triclinic Ge₃Sb₂SeTe₅ (P1, no. 1), bismuth on the germanium site (Bi_Ge) (site 2 of 3), 1 of 9 replaced by BEEF-vdW (remark: doubtful: it includes the strain energy of another functional's geometry) → ΔE_sub -0.1 eV
orthorhombic Al₆Co₅Fe (Cmmm, no. 65), (010) slab, 6.0-Å-thick slab by PBEsol → density of states within about 0.2 eV of the Fermi energy 1.035 states/eV per atom, spin polarisation near the Fermi level -47.03 %, largest on-site spin moment 1.569 μB
NaBa3Ta2O9 (P-3m1), neutral Ba vacancy (site 2 of 2), 45-atom cell by PBEsol → density of states within about 0.4 eV of the Fermi energy 0.748 states/eV per atom
monoclinic MoS₂Te₂W (Pm, no. 6), sheet, 2-layer slab by TASK (remark: doubtful) → E_vac − E_F 5.8 eV
monoclinic O₇Si₂SnZn (C2/c, no. 15), neutral zinc-on-tin antisite defect (Zn_Sn), 44 atoms per supercell by CAM-B3LYP → theoretical largest energy gap near the Fermi level 4.288 eV, theoretical highest occupied to lowest unoccupied eigenvalue gap 3.369 eV, M_tot per cell 2 μB, largest on-site spin moment 0.435 μB
Ni2Pt2Al3Si5 (Fmm2) by PBEsol+DMFT → largest long-lived d-shell local moment in the paramagnetic state 0.024 μB, largest instantaneous d-electron local moment 0.957 μB, quasiparticle mass enhancement factor m*/m_b 1.023
Pd4Ag3 (I4/mmm) by PBEsol → mean atomic volume 15 Å³ per atom
orthorhombic Al₂Ir₂MgNiZr₃ (Amm2, no. 38) by TM (remark: doubtful: it includes the strain energy of another functional's geometry) → E_form -0.7 eV per atom
monoclinic Al₂As₃B₃Sb₂ (C2, no. 5) by r²SCAN+D3(BJ)-ATM+SOC → density of states within about 0.4 eV of the Fermi energy 0.073 states/eV per atom
orthorhombic AsGa₄P₃ (P222₁, no. 17), neutral vacant gallium site (Va_Ga) (next to 1 As and 3 P), 32 atoms per supercell by HSE06 → theoretical largest energy gap near the Fermi level 1.500 eV, theoretical highest occupied to lowest unoccupied eigenvalue gap 0.000 eV [experimental value: GaP0.75As0.25 (alloy, F-43m): band gap 2.12 eV (300 K, indirect, single-crystal epitaxial film, optical measurement)]
triclinic AlAsGaSb (P1, no. 1), neutral antimony-on-arsenic antisite defect (Sb_As) (site 2 of 3), 36 atoms per supercell by MN12-SX → theoretical largest energy gap near the Fermi level 1.167 eV, theoretical highest occupied to lowest unoccupied eigenvalue gap 1.167 eV
Zr4NbPd3, (110) film, about 7 Å thick, with Ni for the outermost Pd by r2SCAN → theoretical VBM–CBM gap 0.0 eV
monoclinic Cu₃Pt₂ (Pm, no. 6), neutral platinum-on-copper antisite defect (Pt_Cu) (site 1 of 6), 30 atoms per supercell by r2SCAN → density of states within about 0.4 eV of the Fermi energy 0.580 states/eV per atom
P₃Tc₂, (100) film, thickness of about 10 Å, with substitution of the outermost P by As by r2SCAN → E_vac − E_F 5.1 eV
tetragonal Pd₂TaZn (P4/mmm, no. 123), (110) slab, 6.0-Å-thick slab by PBEsol → density of states within about 0.2 eV of the Fermi energy 0.610 states/eV per atom
monoclinic AlMo₄Nb₂Ti (C2/m, no. 12) by r2SCAN (remark: doubtful: the average over energy may be far from the value at the Fermi level itself, and can even change the other way) → density of states within about 0.4 eV of the Fermi energy 0.923 states/eV per atom
tetragonal Co₂Ga₃Ni (P4/mmm, no. 123) by PBEsol → E_form -0.4 eV per atom
trigonal Ni₇Ti₅ (P3̄m1, no. 164) by PBEsol → density of states within about 0.4 eV of the Fermi energy 1.248 states/eV per atom
Mg14ZnSi (P-6m2) by HISS → density of states within about 0.4 eV of the Fermi energy 0.335 states/eV per atom
Ba2Pd4SbBi3 (C222) by PBEsol → cell parameter a 6.832 angstrom, b lattice parameter 6.852 angstrom, unit cell dimension c 10.77 angstrom
tetragonal Fe₂Si₂Th (I4/mmm, no. 139), neutral vacant silicon site (Va_Si), 25 atoms per supercell by PBEsol → average outward movement of the atoms coordinating the defect site -0.216 angstrom, max. displacement of host atoms 0.222 angstrom
Li4ZnN2 (R-3m), (11-20) surface, 3.6 Å film by GW (G₀W₀@PBEsol) → theoretical VBM–CBM gap 2.4 eV
frankdicksonite (BaF₂) by DSH → theoretical largest energy gap near the Fermi level 12.27 eV, theoretical highest occupied to lowest unoccupied eigenvalue gap 12.27 eV [experimental value: band gap 11.0 eV (cubic fluorite)]
trigonal Mo₃S₅Se (P3m1, no. 156), tantalum on the molybdenum site (Ta_Mo) (site 2 of 3), 1 of 12 replaced by MACE-MPA-0 (machine-learned potential) (remark: doubtful: it includes the strain energy of another functional's geometry) → ΔE_sub -0.3 eV
cubic Ga₃RuTb (Pm3̄m, no. 221) by HSE06 → largest on-site spin moment 6.055 μB
monoclinic Al₂In₄Sr₃ (C2/m, no. 12), (010) slab, 4.9-Å-thick slab by vdW-DF → density of states within about 0.2 eV of the Fermi energy 0.601 states/eV per atom
hexagonal Mo₃RbSe₃ (P6₃/m, no. 176), (0001) slab, 4.5-Å-thick slab by PBEsol → theoretical min. direct gap 0.152 eV
TlSbO4 (Cmmm), (100) surface, 10.3 Å film by MS2 → E_vac − E_F 7.0 eV
monoclinic CdMgTe₂ (Cm, no. 8) by r2SCAN → mean atomic volume 34 Å³ per atom
trigonal CoLaO₆Po (P312, no. 149), (112̄0) slab, 10.4-Å-thick slab by vdW-DF2 → largest on-site spin moment 1.178 μB
Ag9Cu3Sn4 (Pm), Sb substituting for Sn (site 4 of 4), 1 in 8 by SCAN+rVV10 (remark: doubtful: it includes the strain energy of another functional's geometry) → ΔE_sub 0.1 eV
PtNi4CuAl4 (Amm2) by BEEF-vdW → theoretical VBM–CBM gap 0.0 eV